Sc5Pd4Si6 in Immm by DFT-r2SCAN → imaginary dielectric function ε_2 (interband only) at 3 eV 15, imaginary dielectric function ε_2 (interband only) at 5 eV 8.5
KCoVS3 in P21/m, No. 11 by DFT-r2SCAN → main component V_zz of the EFG tensor at K -1.93 ×10²¹ V/m², quadrupole asymmetry parameter for potassium 0.45, absolute value of the nuclear quadrupole coupling constant of potassium 2.82 MHz, highest pure quadrupole resonance frequency of potassium 1.46 MHz, main component V_zz of the EFG tensor at Co -1.99 ×10²¹ V/m², quadrupole asymmetry parameter for cobalt 0.97
Ni3CuGa2 in P4/mmm, No. 123 by DFT-r2SCAN → L* 79, CIE 1976 a* coordinate 0.00, CIELAB b* 8, CIELAB chroma 8
Ca3Mn2Ir2O12 in P1, No. 1 by r²SCAN+U → stiffness coefficient c11 219 GPa, stiffness coefficient c12 98.2 GPa, stiffness coefficient c13 93.9 GPa, stiffness coefficient c22 232 GPa, stiffness coefficient c23 92.0 GPa, stiffness coefficient c33 240 GPa